DFT results

Within r²SCAN+rVV10, Zr3O2 (P6_3/mmc, No. 194) (treated as non-magnetic) is found to have a cell volume per atom of 14.4 A^3/atom.